DFT results

B₅BaF₃O₇ in Cmc2₁
functional: r2SCAN
hole mass (along c): 2.2 m_e
hole mass (along a): 30 m_e

AuNi₄Sc in F-43m
functional: r2SCAN
elastic constant (C11): 280 GPa
elastic constant (C12): 128 GPa
elastic constant (C44): 92.5 GPa

BiCu₂F₈ in I422
functional: r2SCAN
density: 5.33 g/cm³

Hf₂Te₃ in P-1
functional: r²SCAN+rVV10
states at Fermi level with spin-orbit coupling: 0.47 per eV per atom